Simulation summary

r2SCAN meta-GGA predicts that Li$_{3}$(O$_{2}$)$_{2}$ (No. 187) (remark: the magnetic order is undecided) has a net magnetic moment μ of 0.14 μB per atom.

derived from AMSET without the carriers' screening of phonons (r2SCAN's bands fitted to HSE06's, with spin-orbit coupling), and from the phonons' Boltzmann equation (r2SCAN+rVV10) predicts that MgHg$_{2}$S$_{3}$ (No. 44) has a figure of merit zT at 900 K and optimal electron doping, with κ$_{l}$ scaled from its 300 K value of 0.63.

r2SCAN meta-GGA predicts that the (10-10) facet of Mn$_{3}$N (No. 182) has a work function of 3.40 eV.

r2SCAN meta-GGA predicts that CdSbP (No. 91) has a cell volume per atom of 27.0 Å^3/atom.